Calculated properties

With RPBE ΔSCF on r2SCAN+rVV10 geometries, we obtain for a C atom (bonded to 3 H and Al; one of 2 alike) of intact adsorbed AlHMe2 on bare NiSi(010), in the setting Pnma, whose b is the shortest axis (coverage 0.89 per nm²) (remark: its lab check passed, but had no case like this; the thin slab distorts; the surface is metastable, as it has a lower form; partly dissociated, with a bond stretched by over 18%; at best metastable, as a reacted form is lower) a core-level C 1s binding energy (from the Fermi level, calibrated to one measured line) of 283.28 eV. Calculations on a C atom (in C2H6In; bonded to 3 H and In; one of 2 alike) of the adsorbed product of the step InMe3 → InMe2* + Me* on Mo(110)-(2×1) with 0.5 ML of O in threefold hollow sites (adsorption density 0.89 nm⁻²) with r2SCAN ΔSCF on r2SCAN+rVV10 geometries (remark: its lab check passed, but had no case like this; the product may have lower forms) yield a core-level C 1s binding energy (from the Fermi level, calibrated to one measured line) of 284.10 eV. Calculations on a C atom (bonded to O and 2 C) of intact adsorbed acetone on clean (101)-oriented anatase-type TiO₂ surface (adsorption density 0.86 nm⁻²) with r2SCAN ΔSCF on r2SCAN+rVV10 geometries (remark: less sure, as electrons probably drifted into a level that the hole pulls down) yield a core-level C 1s binding energy (from the vacuum level of the adsorbate-free surface, calibrated to one measured line) of 293.83 eV. Calculations on a C atom (in CO; bonded to O, and to 4 Cu of the surface) of the adsorbed product of the step CoCp(CO)2 → Co(C5H5)(CO)* + CO* on pristine Cu(100) (adsorption density 0.99 nm⁻²) with PBEsol ΔSCF on r2SCAN+rVV10 geometries (remark: its lab check passed, but had no case like this; the product may have lower forms) yield a core-level C 1s binding energy (from the Fermi level, calibrated to one measured line) of 285.68 eV. Calculations on a C atom (in C5H16NSi, which has no bond to the surface; bonded to 3 H and Si; C-Si 1.87 Å) of reacted SiMe3(NMe2) (turned into C5H16NSi (with H from the slab, with no bond to the surface)) on GaN(0001) with 75% OH and 25% H₂O on the top-layer Ga sites (adsorption density 0.95 nm⁻²) with r2SCAN ΔSCF on r2SCAN+rVV10 geometries (remark: its lab check passed, but had no case like this; the slab has an unscreened polarization field; the surface is metastable, as it has a lower form; the slab's own field lowers the top's lines by roughly 0.2 eV against the substrate's; other products may be lower) yield a core-level C 1s binding energy (from the vacuum level of the adsorbate-free surface, calibrated to one measured line) of 290.75 eV. Calculations on a C atom (bonded to O and Co, and to Ru of the surface; one of 2 alike) of intact adsorbed dicobalt hexacarbonyl tert-butylacetylene on clean RuAl(110) (adsorption density 1.00 nm⁻²) with PBEsol ΔSCF on r2SCAN+rVV10 geometries (remark: its lab check passed, but had no case like this; partly dissociated, with a bond stretched by over 18%; at best metastable, as a reacted form is lower) yield a core-level C 1s binding energy (from the Fermi level, calibrated to one measured line) of 285.39 eV. Calculations on a C atom (in C9H17HfN2; bonded to 3 H and N; 2.5 Å above the adsorbate-free surface's top heavy atom; one of 2 alike) of reacted HfCp(NMe2)3 (split into C9H17HfN2 (on Al and N) and C2H6N (on Al)) on clean AlN(101̄0) (adsorption density 0.59 nm⁻²) with r2SCAN ΔSCF on r2SCAN+rVV10 geometries (remark: its lab check passed, but had no case like this; other products may be lower) yield a core-level C 1s binding energy (from the vacuum level of the adsorbate-free surface, calibrated to one measured line) of 290.68 eV. Calculations on a C atom (bonded to 3 H and Ga, and to Hf of the surface) of intact adsorbed GaMe3 on bare (001) surface of monoclinic HfO₂ (adsorption density 0.95 nm⁻²) with PBEsol ΔSCF on r2SCAN+rVV10 geometries (remark: its lab check passed, but had no case like this; the surface is metastable, as it has a lower form) yield a core-level C 1s binding energy (from the vacuum level of the adsorbate-free surface, calibrated to one measured line) of 289.05 eV. With r2SCAN ΔSCF on r2SCAN+rVV10 geometries, we obtain for a C atom (in C3H11AlNO3; bonded to 3 H and N; one of 3 alike) of the adsorbed product of the step O-AlH2(NMe3)* + O3 → O-AlH(NMe3)(OOOH)* (earlier: AlH3(NMe3) binds at O-H and loses H as H2) on α-cristobalite SiO2(101) with 4.9 single silanols per nm² (coverage 0.61 per nm²) (remark: its lab check passed, but had no case like this; the product may have lower forms) a core-level C 1s binding energy (from the vacuum level of the adsorbate-free surface, calibrated to one measured line) of 292.26 eV. Calculations on a C atom (in C5HF6O2; bonded to O and 2 C; one of 2 alike) of reacted hexafluoroacetylacetone (enol) (split into C5HF6O2 (on Y) and H (on O)) on fluorinated bixbyite Y2O3(111), with 3.1 bridging F per nm² (coverage 0.52 per nm²) with HSE06 ΔSCF on r2SCAN+rVV10 geometries (remark: its lab check passed, but had no case like this; other products may be lower; less sure, as electrons probably drifted into a level that the hole pulls down) yield a core-level C 1s binding energy (from the vacuum level of the adsorbate-free surface, calibrated to one measured line) of 292.79 eV. With r2SCAN ΔSCF on r2SCAN+rVV10 geometries, we obtain for a C atom (bonded to 3 H and C; one of 2 alike) of intact adsorbed acetylacetone (enol) on clean Si(111)(2×2), adatom–rest-atom model (adsorption density 0.65 nm⁻²) (remark: the real surface's full reconstruction is left out; at best metastable, as a reacted form is lower) a core-level C 1s binding energy (from the vacuum level of the adsorbate-free surface, calibrated to one measured line) of 289.33 eV. With r2SCAN ΔSCF on r2SCAN+rVV10 geometries, we obtain for a C atom (bonded to 2 H, and to 2 Si and Ti of the surface) of intact adsorbed CH2 on bare C54-TiSi2(001) (coverage 0.64 per nm²) (remark: its lab check passed, but had no case like this; the thin slab distorts; the surface is metastable, as it has a lower form) a core-level C 1s binding energy (from the Fermi level, calibrated to one measured line) of 284.38 eV.